Compound & Space group & Method & μ_spin(Ta) [Bohr magnetons] & μ_spin(V) [Bohr magnetons] \\
\hline
C15 TaV2 & Fd-3m & MS2 & 0.00 & 0.00 \\